With r2SCAN, we obtain for Sr2RhIr3Sn4 intermetallic in P-4m2 a stiffness matrix element C11 of 145 GPa, a stiffness matrix element C12 of 87.1 GPa, a stiffness matrix element C13 of 98.2 GPa, a stiffness matrix element C33 of 154 GPa, a stiffness matrix element C44 of 34.7 GPa and a stiffness matrix element C66 of 38.9 GPa.